Crystal; Functional; Remark; N-Si distance in the transition state (breaking bond) [Å]; Magnitude of the transition state's imaginary frequency (rigid slab) [cm-1]; Net Bader charge on the adsorbate in the transition state [e]; Zero-point correction to the forward barrier [eV]
reaction [CH3][N]1[SiH2]2[N]([CH3])[C]12[CH3]* → cyclo[C(CH3)(NCH3)N(CH3)SiH2]* on Ni/Si-terminated NiSi(010) (axes b < a < c); rev-vdW-DF2; further bonds break past the saddle; 2.35; 72; -0.93; -0.03